Simulation summary

[r2SCAN+rVV10//rev-vdW-DF2] the reaction CHNH2* → NH2* + CH* on Al/Ni-terminated NiAl(110) (remark: not checked against measurements): ΔrE for separately adsorbed species = -0.47 eV
[rev-vdW-DF2 on r2SCAN+rVV10 geometries] amorphous SiBCN with 8% H (modelled as Si28B24N54C8H10), reaction Si-N + H2 → Si-H + H-N of one molecule with one Si-N bond, at one 1.77 Å bond picked as typical, with the attacked Si bonded to 4 N, and the leaving N to 1 B and 2 Si at angles of 110° and 130° to the bond (remark: the same calculation in r2SCAN+rVV10 missed its lab check on reaction energies; the glass is a bond-switching model; other bonds change too; this glass's gap and easiest reactions may be those of defects; the attacked bond doesn't fully break): ΔrE relative to the infinitely separated molecule and glass, negative if exoergic = 1.04 eV